YPt (Cmcm) by r2SCAN -> magnetic moment 0.00 μB/atom
tetragonal AcPd2 (I4/mmm, tetragonal), (001) face by RPBE -> adsorption energy of H by RPBE -0.67 eV, adsorption energy of CO by RPBE -1.19 eV, adsorption energy of H less that of CO by RPBE 0.52 eV
NaLi3Se2 (P-4m2) by r2SCAN+U ΔSCF (by force constants at a structure that a learned potential relaxed and DFT didn't) -> width of Eu²⁺'s emission band at 300 K 216 meV
orthorhombic WSeS (Pnma, orthorhombic) by r2SCAN+rVV10 -> formation energy -0.76 eV/atom
(Ca, O) pair in the Al18Ga18N36 host by VASP (PBE+U) -> level above the valence edge 0.5234 eV, barrier to hole capture 2.85e-07 eV, log10 of the hole capture coefficient -6.86 cm³/s, luminescence energy 3.26 eV
otavite (CdCO3) by r2SCAN -> formation energy -1.51 eV/atom [lab value: formation enthalpy -750.6 kJ/mol, or -1.556 eV/atom]
HfO2: monoclinic HfO2 with 2 Ta added, and 2 Hf and 1 O removed, in charge state +2, structure 96b539 by our DFT code (PBEsol) -> energy from the start -0.38 eV
H/Si2Ge1Si2/CH3 under 3% compressive strain at a hole density of 1.65×10¹³ cm⁻² by r2SCAN -> Stark shift of the gap -39 meV
cubic Yb4AuGa3 (Im-3m, cubic) by r2SCAN+rVV10 -> density 10.28 g/cm³, energy above competing phases 6 meV/atom, cohesive energy 3.44 eV/atom, states at Fermi level 0.86 per eV per atom
monoclinic Sr3NiCu2 (C2/m, monoclinic) by r2SCAN -> volume 30.4 Å³/atom
Ca4Al3Si3 (P-3m1), (0001) surface, another cut by r2SCAN -> surface energy 0.47 J/m2
Li2Si2O5 (Pbcn) by r2SCAN -> magnetic moment 0.00 μB/atom
tetragonal Pt5SnP (P4/mmm, tetragonal) by r2SCAN -> calculated band gap 0.00 eV
orthorhombic SrAl2S4 (Cccm, orthorhombic) by an estimate of Eu²⁺'s light (r2SCAN+U ΔSCF and a learned potential's force constants, scaled to measurement) -> estimated energy of Eu²⁺'s 5d-4f emission 2.70 eV
orthorhombic LiIrSe2 (Pnma, orthorhombic) by r2SCAN -> formation energy -0.72 eV/atom
orthorhombic Li3MgAlTe2Se2 (Pnma, orthorhombic) by r2SCAN+rVV10 -> formation energy -1.13 eV/atom
cation-initiated GaInAs2 on Ga4As3Sb under +0% strain by our DFT code (PBE) (remark: positive if it keeps its carrier in the second material) -> valence band offset 0.109 eV, conduction band offset -0.157 eV
K3InV2O8 (P-3m1) by r2SCAN -> magnetic moment 0.00 μB/atom
tetragonal CsZr2Ga2Te2 (I4/mmm, tetragonal), (001) face by r2SCAN+rVV10 -> work function 2.01 eV
orthorhombic SiAs2 (Pbam, orthorhombic) by HSE06+D3 -> magnetic moment 0.00 μB/atom
orthorhombic BeSiN2 (Pna21, orthorhombic) by r2SCAN -> calculated band gap 5.95 eV
monoclinic HfSe3 (P21/m, monoclinic) by vdW-DF-cx -> volume 22.8 Å³/atom
magnesium-doped CuScO2 with a dopant concentration of 10^19.85 cm⁻³, grown at 1100 °C with anion and copper shares of 0.7 and 1 respectively by VASP (PBEsol with hybrid band edges) -> log10 of the holes per cm³ 17.26, supersaturation -0.420 eV
chalcopyrite CuAlSe2, (110) face by r2SCAN+rVV10 -> semilocal electron affinity 3.82 eV, semilocal ionisation energy 5.34 eV